Calculated properties

aqueous-phase scission of the gallium–nitrogen bond in GaCl2(H2O)-NH2 (a molecular model for GaN) by HBr, 3 further explicit waters, etchant at 1 mol/L, its parts already together, a path on which the metal first binds the new group / B3LYP-D4/C-PCM (remark: this method missed its lab check; the metal has fewer neighbors than in many solids, so may react far more easily than its film; the metal may hold too few waters; ωB97M-V's barriers on metals are below measured ones) / free energy rise between the two structures that determine the ωB97M-V barrier (25 °C) 54.6 kJ/mol
the aqueous cleavage of the Si-H bond of SiHF2-H by HF, 3 further explicit waters, etchant at 1 mol/L, associative path / B3LYP-D4/C-PCM (remark: this method missed its lab check) / free energy rise between the two structures that determine the ωB97M-V barrier (25 °C) 69.4 kJ/mol
aqueous cleavage of the Ge-O bond of Ge(OH)3-OSiH3 (a cluster model of SiGe's oxide) by H2O2 (keeping its O-O bond), 3 further explicit waters, etchant at 1 mol/L, associative path / B3LYP-D4/C-PCM (remark: this method missed its lab check) / free energy rise between the two structures that determine the ωB97M-V barrier (25 °C) 64.1 kJ/mol
aqueous-phase scission of the silicon–oxygen bond in Si(OH)3-OSi(OH)3 (a molecular model for SiO2) by HF, 3 further explicit waters, etchant at 1 mol/L, associative path / B3LYP-D4/C-PCM (remark: this method missed its lab check) / free energy rise between the two structures that determine the ωB97M-V barrier (25 °C) 49.3 kJ/mol
the aqueous cleavage of the Si-Cl bond of Si(SiH3)3-Cl (a cluster model of silicon after a halogen's etch) by F⁻, 6 further explicit waters, etchant at 1 mol/L, associative path / B3LYP-D4/C-PCM (remark: this method missed its lab check; rough, as its top isn't a saddle) / free energy rise between the two structures that determine the ωB97M-V barrier (25 °C) 40.7 kJ/mol
aqueous-phase scission of the Si-C linkage by OH⁻ in the SiF3-CH3 cluster representing an organosilicate low-κ dielectric, 1 further explicit water, etchant at 1 mol/L, associative path / B3LYP-D4/C-PCM (remark: this method missed its lab check; with so few waters the separated reactants lie too high, so the etchant seems too reactive) / free energy rise between the two structures that determine the ωB97M-V barrier (25 °C) 162.3 kJ/mol
rupture of the Sn–N bond of Sn(OH)3-NHSn(OH)3 (a molecular model of the oxidised surface of tin nitride) by the HF2⁻ anion in water, 3 further explicit waters, etchant at 1 mol/L, a path on which the metal first binds the new group / B3LYP-D4/C-PCM (remark: this method missed its lab check; the metal has fewer neighbors than in many solids, so may react far more easily than its film; the metal may hold too few waters; ωB97M-V's barriers on metals are below measured ones; forms with a further bridge, which can be much lower, were left out) / free energy rise between the two structures that determine the ωB97M-V barrier (25 °C) 52.6 kJ/mol
Si-Si scission by HF2⁻(aq) (Si model cluster: Si(OH)3-SiH3), 2 further explicit waters, etchant at 1 mol/L, associative path / B3LYP-D4/C-PCM (remark: this method missed its lab check) / free energy rise between the two structures that determine the ωB97M-V barrier (25 °C) 72.2 kJ/mol
the aqueous cleavage of the In-N bond of [In(OH)3-NH2]⁻ (a cluster model of InN in an alkali) by HCl, 3 further explicit waters, etchant at 1 mol/L, its parts already together, a path on which the metal first binds the new group / B3LYP-D4/C-PCM (remark: this method missed its lab check; the metal has fewer neighbors than in many solids, so may react far more easily than its film; the metal may hold too few waters; ωB97M-V's barriers on metals are below measured ones) / free energy rise between the two structures that determine the ωB97M-V barrier (25 °C) 35.8 kJ/mol
Ga(OH)2(H2O)–PH2 + H3O⁺(aq) (Ga–P acid hydrolysis, GaP cluster model), no further explicit waters, etchant at 1 mol/L, hydrolysis / B3LYP-D4/C-PCM (remark: this method missed its lab check; the metal has fewer neighbors than in many solids, so may react far more easily than its film; the metal may hold too few waters; with so few waters the separated reactants lie too high, so the etchant seems too reactive; ωB97M-V's barriers on metals are below measured ones) / free energy rise between the two structures that determine the ωB97M-V barrier (25 °C) 75.1 kJ/mol
rupture of the Si–N bond of Si(OH)3-N(SiH3)2 (a model cluster for silicon nitride) by a water molecule with the aid of ethane-1,2-diamine in aqueous solution, 3 further explicit waters, etchant at 1 mol/L, associative path / B3LYP-D4/C-PCM (remark: this method missed its lab check; ωB97M-V's Si-N barriers are far below those from measured etch rates) / free energy rise between the two structures that determine the ωB97M-V barrier (25 °C) 67.0 kJ/mol
the aqueous cleavage of the Si-N bond of SiF3-N(SiH3)2 (a cluster model of silicon nitride) by H2SO4, 3 further explicit waters, etchant at 1 mol/L, its parts already together, associative path / B3LYP-D4/C-PCM (remark: this method missed its lab check; ωB97M-V's Si-N barriers are far below those from measured etch rates) / free energy rise between the two structures that determine the ωB97M-V barrier (25 °C) 46.5 kJ/mol
aqueous-phase H2O2 oxidation of the Si(OH)3-SiH3 cluster model of Si at its Si-Si bond, 3 further explicit waters, etchant at 1 mol/L, multistep oxidation / B3LYP-D4/C-PCM (remark: this method missed its lab check) / free energy rise between the two structures that determine the ωB97M-V barrier (25 °C) 88.2 kJ/mol
H2PO4⁻-assisted reaction Si(OSiH3)F2-OSiH3 + H2O (aq, Si-O cleavage, SiO2 cluster model), 3 further explicit waters, etchant at 1 mol/L, associative path / B3LYP-D4/C-PCM (remark: this method missed its lab check) / free energy rise between the two structures that determine the ωB97M-V barrier (25 °C) 45.1 kJ/mol
aqueous cleavage of the Sn-O bond of Sn(OH)3-OZn(OH)(H2O)2 (a cluster model of an oxide of In, Ga, Zn or Sn, such as IGZO or ITO) by acid hydrolysis with H3O⁺, 3 further explicit waters, etchant at 1 mol/L, hydrolysis / B3LYP-D4/C-PCM (remark: this method missed its lab check; the metal has fewer neighbors than in many solids, so may react far more easily than its film; the metal may hold too few waters; ωB97M-V's barriers on metals are below measured ones; forms with a further bridge, which can be much lower, were left out) / free energy rise between the two structures that determine the ωB97M-V barrier (25 °C) 64.5 kJ/mol
aqueous cleavage of the Si-H bond of Si(SiH3)3-H (a cluster model of silicon) by water (helped by ethylenediamine), 3 further explicit waters, etchant at 1 mol/L, associative path / B3LYP-D4/C-PCM (remark: this method missed its lab check) / free energy rise between the two structures that determine the ωB97M-V barrier (25 °C) 97.6 kJ/mol
Si–N bond-breaking step in wet etching of silicon nitride by aqueous F⁻ (Si(OH)-NH at one corner of a Si4(NH)6 cage cluster, H at the others), 3 further explicit waters, etchant at 1 mol/L, associative path / B3LYP-D4/C-PCM (remark: this method missed its lab check; ωB97M-V's Si-N barriers are far below those from measured etch rates) / free energy rise between the two structures that determine the ωB97M-V barrier (25 °C) 51.1 kJ/mol
oxidation of the Ge–Sn bond in the GeSn cluster model GeF3-SnH3 by H2O2 in aqueous solution, 3 further explicit waters, etchant at 1 mol/L, multistep oxidation / B3LYP-D4/C-PCM (remark: this method missed its lab check) / free energy rise between the two structures that determine the ωB97M-V barrier (25 °C) 69.4 kJ/mol
the aqueous cleavage of the Ge-O bond of Ge(OH)3-OSi(OH)3 (a cluster model of SiGe's oxide) by HCl, 3 further explicit waters, etchant at 1 mol/L, its parts already together, associative path / B3LYP-D4/C-PCM (remark: this method missed its lab check) / free energy rise between the two structures that determine the ωB97M-V barrier (25 °C) 17.3 kJ/mol
aqueous cleavage of the Si-H bond of Si(OSiH3)3-H (a cluster model of silicon's native oxide) by HF with HCl, 3 further explicit waters, etchant at 1 mol/L, its parts already together, associative path / B3LYP-D4/C-PCM (remark: this method missed its lab check) / free energy rise between the two structures that determine the ωB97M-V barrier (25 °C) 111.7 kJ/mol
aqueous oxidation of the Si-Si bond of Si(OH)-Si under the dimer of a nine-atom cage cut from Si(100) and capped with H (a cluster model of silicon) by HO2⁻, 3 further explicit waters, etchant at 1 mol/L, multistep oxidation / B3LYP-D4/C-PCM (remark: this method missed its lab check) / free energy rise between the two structures that determine the ωB97M-V barrier (25 °C) 39.2 kJ/mol
aqueous Ge(OH)2F-OSiH3 + H3PO4 reaction (Ge–O cleavage, SiGe oxide cluster model), 3 further explicit waters, etchant at 1 mol/L, associative path / B3LYP-D4/C-PCM (remark: this method missed its lab check) / free energy rise between the two structures that determine the ωB97M-V barrier (25 °C) 34.0 kJ/mol
aqueous Si-N acid hydrolysis of Si(NHSiH3)(OH)2-NHSiH3 (SiN cluster model) with H3O⁺, 3 further explicit waters, etchant at 1 mol/L, associative path / B3LYP-D4/C-PCM (remark: this method missed its lab check; ωB97M-V's Si-N barriers are far below those from measured etch rates) / free energy rise between the two structures that determine the ωB97M-V barrier (25 °C) 58.6 kJ/mol
Si-Si scission by HF2⁻(aq) (Si model cluster: Si(SiH3)2(OH)-SiH3), 2 further explicit waters, etchant at 1 mol/L, associative path / B3LYP-D4/C-PCM (remark: this method missed its lab check) / free energy rise between the two structures that determine the ωB97M-V barrier (25 °C) 92.6 kJ/mol
breaking of the Si–O bond in the SiO2 model compound Si(OSiH3)(OH)2-OSiH3 by ethanoic acid under aqueous conditions, 3 further explicit waters, etchant at 1 mol/L, associative path / B3LYP-D4/C-PCM (remark: this method missed its lab check) / free energy rise between the two structures that determine the ωB97M-V barrier (25 °C) 79.2 kJ/mol
the aqueous cleavage of the Si-O bond of Si(OSiH3)(CH3)2-OSiH3 (a cluster model of a low-k organosilicate) by water, 3 further explicit waters, in pure water, associative path / B3LYP-D4/C-PCM (remark: this method missed its lab check) / free energy rise between the two structures that determine the ωB97M-V barrier (25 °C) 139.9 kJ/mol
neutral Si–Ge bond hydrolysis in SiH2(OH)–Ge(GeH3)3 (SiGe cluster model) in water, 3 further explicit waters, in pure water, direct path with no adduct / B3LYP-D4/C-PCM (remark: this method missed its lab check; ωB97M-V's barriers for Ge and SiGe are far above those from measured etch rates) / free energy rise between the two structures that determine the ωB97M-V barrier (25 °C) 76.3 kJ/mol
HF-assisted hydrolysis of the Si–O bond in the SiO2 cluster model SiF3-OSi(OH)3 in aqueous solution, 3 further explicit waters, etchant at 1 mol/L, associative path / B3LYP-D4/C-PCM (remark: this method missed its lab check) / free energy rise between the two structures that determine the ωB97M-V barrier (25 °C) 51.9 kJ/mol
aqueous cleavage of the Si-O bond of Si(OSiH3)3-OH (a cluster model of SiO2) by OH⁻, 3 further explicit waters, etchant at 1 mol/L, associative path / B3LYP-D4/C-PCM (remark: this method missed its lab check) / free energy rise between the two structures that determine the ωB97M-V barrier (25 °C) 82.1 kJ/mol
reaction of the F⁻ anion with SiF3–GeH3 (model compound for SiGe) that cleaves the Si–Ge linkage in water, 3 further explicit waters, etchant at 1 mol/L, associative path / B3LYP-D4/C-PCM (remark: this method missed its lab check; ωB97M-V's barriers for Ge and SiGe are far above those from measured etch rates) / free energy rise between the two structures that determine the ωB97M-V barrier (25 °C) 65.9 kJ/mol
the aqueous cleavage of the Si-O bond of Si(NHSiH3)(OSiH3)(OH)-OSiH3 (a cluster model of silicon oxynitride) by acid hydrolysis with H3O⁺, 3 further explicit waters, etchant at 1 mol/L, associative path / B3LYP-D4/C-PCM (remark: this method missed its lab check) / free energy rise between the two structures that determine the ωB97M-V barrier (25 °C) 66.1 kJ/mol
the aqueous cleavage of the Si-O bond of Si(OH)3-OAl(OH)2(H2O) (a cluster model of a silicate of Al) by H3PO4, 3 further explicit waters, etchant at 1 mol/L, associative path / B3LYP-D4/C-PCM (remark: this method missed its lab check; the metal has fewer neighbors than in many solids, so may react far more easily than its film; the metal may hold too few waters; forms with a further bridge, which can be much lower, were left out) / free energy rise between the two structures that determine the ωB97M-V barrier (25 °C) 72.2 kJ/mol